First-principles data

When Pt3SSe2Te3 in Cm is calculated with LDA, the average DOS within approximately ±0.4 eV of the Fermi level is 0.332 states/eV per atom. When the (100) surface of NaIO3 in Pnma (9.6 Å film) is calculated with r²SCAN, the electron affinity χ is 3.2 eV.